Simulation summary

According to r²SCAN+rVV10, a single Ti adatom on free-standing pristine monolayer 1H-MoS₂ under 6% biaxial tensile strain (at the transition state for passing through) (remark: the highest hop lies on one face, not in the crossing) has a deformation energy of the sheet of 1.04 eV.